DFT results

Cd₂MoO₆Si [No. 225] by DFT (PBEsol) => calculated band gap Eg 0.00 eV
Mg5Cd3S8 [Cmm2] by HSE06 hybrid DFT => calculated band gap Eg 3.45 eV
AlInN₂ [No. 160], under biaxial strain of +1% in the (0001) plane by DFT (PBE) => calculated band gap Eg 0.88 eV [experiment: Al0.5In0.5N (alloy, wurtzite, P63mc): optical gap 2.56 eV (film, sputtered on sapphire, degenerate n-type 10^20-10^21 cm-3, Burstein-Moss shifted)]
Al₂AsGaP₂ [No. 44] by HSE06@PBE => calculated band gap Eg 2.15 eV
BiSSbTe₂, freestanding sheet by HSE06@PBE => calculated band gap Eg 1.26 eV
NbSi₄W [No. 38] by DFT (PBEsol) => calculated band gap Eg 0.00 eV
GaS (gallium(II) sulfide) [No. 186], keeping the GaSe lattice by HSE06@PBE => calculated band gap Eg 1.59 eV [experiment: unstrained GaS (phase not stated): band gap 2.5 eV (indirect, bulk)]
MnO₆Sr₂Ti [No. 123] by DFT (PBE) (remark: doubtful: the gap is so narrow that the bands may be crossed or inverted) => calculated band gap Eg 0.14 eV
AuInSe₂ [No. 115] by DFT-LDA => calculated band gap Eg 0.00 eV
B₃PSb₂ [No. 156], under biaxial strain of +1% in the (0001) plane by HSE06+D3(BJ) => calculated band gap Eg 1.11 eV
AlBP₂ [No. 187] by HSEsol => calculated band gap Eg 0.60 eV
InS (indium monosulfide), freestanding sheet by DFT (PBE) => calculated band gap Eg 1.99 eV
HgMg₂O₃ [No. 8] by DFT (PBE) => calculated band gap Eg 0.60 eV
BSc₃Sn [No. 221], uniaxially strained by +2% along [111] by DFT (PBE) => calculated band gap Eg 0.00 eV
ZrTaC2 [R-3m], +1.5% shear strain between [1-100] and [0001] by DFT (PBEsol) => calculated band gap Eg 0.00 eV
BaO₆RuSnSr [No. 82] by DFT (PBEsol) => calculated band gap Eg 0.00 eV